1. ZnAs2O4 in P4/mnc: r2SCAN+rVV10 net moment 0.00 μB/atom
2. PdAu$_{2}$O$_{4}$ in Fddd: HSEsol net moment 0.00 μB/atom
3. Ge3SiO8 in Cmmm: DFT-r2SCAN net moment 0.00 μB/atom
4. Zr$_{5}$Pt$_{2}$In$_{4}$ in Cmmm: DFT-r2SCAN net moment 0.00 μB/atom
5. RaGe$_{3}$ in P6$_{3}$/mmc: r2SCAN+rVV10 net moment 0.00 μB/atom
6. Mg2ZnBN3 in P63/mmc: DFT-r2SCAN net moment 0.00 μB/atom
7. RbInSb in C2/m: r2SCAN+rVV10 net moment 0.00 μB/atom
8. ZrTa$_{4}$S in P4/nmm: DFT-r2SCAN net moment 0.00 μB/atom
9. Al23VTe14S22 in P1: r2SCAN+rVV10 (remark: the magnetic order is undecided) net moment 0.03 μB/atom
10. Zr$_{7}$As$_{8}$ in Fm$\bar{3}$m: r2SCAN+rVV10 net moment 0.00 μB/atom
11. Co$_{3}$Ni$_{2}$Pt in C2/m: DFT-r2SCAN net moment 1.25 μB/atom
12. HfNi$_{4}$Cu in P6$_{3}$mc: DFT-r2SCAN (remark: the magnetic order is undecided) net moment 0.15 μB/atom
13. chalcopyrite CdSiAs2 in I-42d: HSEsol net moment 0.00 μB/atom
14. La$_{23}$MoO$_{26}$(O$_{2}$)$_{11}$ in Pm: DFT-r2SCAN (remark: the magnetic order is undecided) net moment 0.01 μB/atom
15. Mg$_{13}$BeSn$_{13}$SiP$_{28}$ in C2: r2SCANh net moment 0.00 μB/atom
16. Cd$_{4}$Al$_{6}$O$_{13}$ in I$\bar{4}$3m: DFT-r2SCAN net moment 0.00 μB/atom